First-principles data

## Re (space group P63/mmc, no. 194), one nitrogen atom captured by a single vacancy, N coordinated by 5 Re
DFT-r2SCAN results
remark: not checked against measurements
vacancy trapping energy of interstitial nitrogen neglecting zero-point energy (positive when trapping is favorable): 0.98 eV
vacancy trapping energy of interstitial nitrogen with zero-point correction (positive when trapping is favorable): 0.98 eV

## saddle point for the gas-phase Ni(CH2CHCH2)2 + CH3SH → Ni(CH2CHCH2)(CH3S) + CH3CHCH2 protonolysis reaction, on the singlet potential energy surface
ωB97X-D3(BJ) results
length of the breaking Ni–C bond: 2.06 angstrom
breaking-bond Ni-C MBO: 0.75
length of the breaking H–S bond: 1.58 angstrom
breaking-bond H-S MBO: 0.53
Ni-S distance (forming bond): 2.19 angstrom
Mayer bond order of the forming Ni-S bond: 0.69

## 3C-CSi (space group F-43m, no. 216), Cu_Si, 3C polytype, charge 0, spin 3/2, about Td symmetry, nucleus: Si with 4 C at 1.86 to 1.89 Å, 3.09 Å from the atom with the most spin, mean of 12 alike
DD-PBE0 on HSE06 geometries results
spin density integrated over the atom's Voronoi cell: 0.013 electrons

## unsupported 6-cation-layer (001) slab cleaved from ferroelectric o-ZrO2 (Pca21), c-polar, 1×2 cell, 2 OH⁻ on the +P face and 2 H⁺ on the −P face, 1 Sn-for-Zr per 53 Å² cell, dopants placed mid-slab
r2SCAN+rVV10 results
remark: not checked against measurements
mean Sn ECoN: 6.0
mean Sn bond distance: 2.093 angstrom
average atoms-in-molecules (AIM) charge on tin: 2.56 e
average change in bond vectors far from the dopants: 0.01 angstrom